compound, space group, system, theory, result
Ru2ZrBa3O9, No. 194, "bismuth atom occupying a ruthenium lattice site (BiRu), sublattice concentration 1/4", SevenNet-l3i5 (machine-learned potential), substitution energy E_sub 0.57 eV
Fe2RuZr3, No. 123, "neutral zirconium vacancy (VZr) (8-fold site), 24-atom supercell, referenced to the pure elements", PET-OMat-S (machine-learned potential), E_form 3.94 eV
TlSbTeO6, No. 149, -, DFT-PBEsol, Debye temperature from elastic wave velocities 264.7 K
CaY2Te3, -, "(010) film, about 9 Å thick", HSEsol, E_vac − EF 2.70 eV